## Li₄AmAs₂ (R3̄m)
r²SCAN results
magnetic moment: 1.0 μ_B/atom

## MgCoRuSn (F-43m)
r2SCAN + SOC results
magnetocrystalline anisotropy constant: 0.28 MJ/m³
magnetic anisotropy ΔE: 0.11 meV per magnetic atom

## C₂₄H₁₆Mo₃N₄O₉ (C2)
r2SCAN+rVV10 results
calculated bandgap energy: 2.7 eV

## rhombohedral YOCl
r2SCAN+rVV10 shifted to the HSE06 gap results
direct absorption edge (α = 1 μm⁻¹): 6.63 eV
calculated energy difference ΔE (absorption onset minus band gap): 0.84 eV
direct absorption edge (α = 10 μm⁻¹): 6.91 eV
589 nm absorption coefficient due to k-conserving transitions: 0.00 per μm
theoretical maximum power conversion efficiency of a 0.5 μm thick solar cell from direct absorption: 0.0 %